Simulation summary

Formula	System	Functional	Remark	Result
gaseous LaH(OiPr)2	name: hydridodiisopropoxolanthanum	G0W0@ωB97X-D3(BJ)//ωB97X-D3(BJ)	not checked against measurements	binding energy of the occupied level numbered 13 from the HOMO, degenerate sets counted once 25.0 eV; binding energy of the occupied level numbered 14 from the HOMO, degenerate sets counted once 25.4 eV; binding energy of the occupied level numbered 15 from the HOMO, degenerate sets counted once 25.5 eV; binding energy of the occupied level numbered 16 from the HOMO, degenerate sets counted once 29.7 eV
gaseous NiHI	name: hydridoiodonickel	G0W0@ωB97X-D3(BJ)//ωB97X-D3(BJ)	not checked against measurements	binding energy of the occupied level numbered 13 from the HOMO, degenerate sets counted once 20.8 eV